Simulation summary

* Mg7ZnSeTe7 (Pmm2): r2SCAN+D3(BJ)-ATM hole mass (harmonic mean over directions) 0.498 m_e, energy of mixing from Mg8SeTe7 and Zn8SeTe7 in the Pmm2 structure 6.714 meV/atom
* monoclinic Ti$_{3}$Nb$_{3}$C$_{2}$As$_{2}$ (Cm): mBEEF (remark: doubtful: it includes the strain energy of another functional's geometry) energy of mixing from Nb3CAs and Ti3CAs in the Cmcm structure -12.21 meV/atom